Sb2Se3 (Pnma) (-1% uniaxial strain along [001]) was studied in HSE06@PBE, where its calculated band gap equals 1.2 eV. As measured, unstrained Sb2Se3 (Pnma) has a band gap of 1.2 eV (300 K).
AlB6N6P (Fmm2, orthorhombic) was studied in DFT (LDA), where its calculated band gap equals 0.0 eV.